Task: estimate the PBEsol result for SnGeSb2 in P-3m1 (remark: doubtful: it includes the strain energy of another functional's geometry).
Answer: GeSb–SnSb mixing energy (P63/mmc endmembers as reference) 5.459 meV atom⁻¹